Calculated properties

crystal & symmetry & case & functional & remark & result \\
\hline
Ta$_3$Mn$_3$Co$_3$AlGa$_2$ & Imm2 & - & AM05 & doubtful: it includes the strain energy of another functional's geometry & formation energy -0.4 eV per atom \\
Ru2Co2NiAl5 & - & (11-20) film, about 8 Å thick (on the ordered crystal's own axes) & r²SCAN & - & work function 4.8 eV \\
Al$_2$GeO$_5$ (001) surface & Cmcm & film 14.2 angstroms in thickness & SCAN & - & electron affinity 4.3 eV \\
Ga$_2$SnI$_6$ (gallium tin iodide) & R3 & two-dimensional structure, 1L & rVV10 & - & calculated smallest direct gap 2.226 eV \\
Ru-Co-Al compound Ru$_5$CoAl$_6$ & P4/mmm & neutral vacant Ru site (site 1 of 3), 24-atom cell, chemical potentials of the pure elements & r2SCAN+SOC & - & formation energy 1.5 eV \\
strontium pyrovanadate (110) surface & C2/m & film 17.6 angstroms in thickness & HSE06 & - & electron affinity 2.3 eV \\
Au-Cd compound Au$_3$Cd$_5$ & C2/c & Zn substitutional on Cd (6-fold site), substitution level 1/20 & optPBE-vdW & - & density of states within about 0.4 eV of the Fermi level 0.260 states/eV per atom \\
Sn$_4$GeSi$_7$ & P1 & Al substitutional on Sn (site 2 of 4), substitution level 1/12 & LDA & - & density of states within about 0.4 eV of the Fermi level 0.073 states/eV per atom \\
RuCuZn2 & Fm-3m & - & PBEsol & without LO-TO splitting & highest zone-center phonon frequency 232 cm⁻¹ \\
Nb$_4$ZnSi (niobium zinc silicide) & P4/mcc & (101) slab, film 7.8 angstroms in thickness & PBEsol & - & calculated band gap 0.0 eV \\
Rh3P2 & C222 & Bi substituting for P, 1 in 12 & PET-MAD-S 1.6 (machine-learned potential) & - & substitution energy 2.2 eV \\
TiTaNi2Al2Si2 & Pmm2 & - & optB86b-vdW & - & formation energy -0.3 eV per atom \\
Sn$_2$PtS$_6$ (tin platinum sulfide) & C2/m & two-dimensional structure, 1L & rVV10 & - & formation energy -0.4 eV per atom \\
LuWO$_4$Cl & P$\bar{1}$ & neutral vacant O site (site 1 of 4), periodic cell with 28 atoms & PBEsol & - & largest shift of a host atom 0.660 Å \\
D019 MoCo$_3$ & - & Au substitutional on Mo, substitution level 1/6 & r²SCAN & - & lattice constant a 5.081 Å; lattice constant c 4.138 Å; mean distance from the doped site to its 12 nearest neighbours 2.572 Å; change in volume per atom 1.932 % \\
Ba-Mg-In-Ga compound BaMg$_2$InGa & I4mm & neutral C interstitial, 25-atom cell, chemical potentials of the pure elements & MS-PBEl & doubtful: it includes the strain energy of another functional's geometry & formation energy 2.0 eV \\
CmCl$_3$ (0001) surface & P6$_3$/m & film 4.1 angstroms in thickness & r2SCAN+SOC & - & largest spin moment on one atom 6.544 μB; largest orbital moment on one atom, in size 0.194 μB \\
BaSc$_2$HfO$_6$ (barium scandium hafnium oxide) & Pmc2$_1$ & neutral vacant Sc site, periodic cell with 40 atoms & HSE06 & - & calculated widest gap near the Fermi level 2.724 eV; calculated gap between filled and empty levels 1.414 eV; net spin moment of the cell 3 μB; largest spin moment on one atom 0.693 μB \\
Sc$_2$N (scandium nitride) & P6$_3$mc & (11$\bar{2}$0) slab, film 8.0 angstroms in thickness & r2SCAN+D3(BJ) & - & density of states within about 0.2 eV of the Fermi level 0.896 states/eV per atom \\
ordered Ge$_{0.6875}$Si$_{0.3125}$ & Cm & neutral vacant Si site (site 3 of 5), Ge-rich limit, 48-atom supercell & r²SCAN & doubtful & formation energy 3.0 eV \\
Ta-Cr compound Ta$_5$Cr & Cmmm & (100) slab, film 9.2 angstroms in thickness & WC & - & work function 4.4 eV \\
HgZn4S3Se2 & Imm2 & - & MS0 & - & mean electron effective mass 0.14 electron masses \\
Hf-Co-Zn compound Hf$_5$CoZn$_4$ & P4/mmm & - & r²SCAN & - & volume 17 Å³ per atom \\
NbVSn2S6Se2 & Cm & - & HSE06 & - & largest spin moment on one atom 1.770 μB \\